Simulation summary

ωB97M-V/SMD//B3LYP-D4 run on wet-etch step in which aqueous F⁻ breaks the Si-N bond of the SiBN cluster model Si(NH₂)₃-NHBH₂, associative attack at 1 molar etchant, with 3 more water molecules included explicitly (remark: this method missed its lab check; the change with temperature is unreliable; ωB97M-V's Si-N barriers are far below those from measured etch rates) finished: ΔG‡ at 80 °C (maximum rise in G from the reactants or any prior minimum) = 127.4 kJ/mol, log10 of the Eyring rate constant per bond (s⁻¹) at 80 °C and 1 M etchant = -6.0